Calculations on BaPdSi in P213 with DFT-PBEsol yield a bulk modulus K of 70 GPa.
Calculations on Sr2TiO9As2 in P2_1/c, #14 with DFT-HSE06 yield a formation enthalpy of -2.38 eV atom⁻¹.
With DFT-r2SCAN, we obtain for Y2AsS in R-3m, #166 an RMS Fermi velocity vF,rms of 8.38 10⁵ m/s, a plasma frequency ωp along a of 4.73 eV, a plasma energy along the b direction of 4.73 eV and a Drude plasma frequency for E ∥ c of 5.30 eV.
With DFT-r2SCAN, we obtain for BiKO2 in C2/c, #15 a r2SCAN-BTE phonon thermal conductivity at room temperature, maximised over all directions of 3.89 W/(m K).